zirconium titanate (ZrTiO₄) (space group Cm) by PBEsol -> energy of mixing from TiO2 and ZrO2 in the C2/m structure 27.80 meV/atom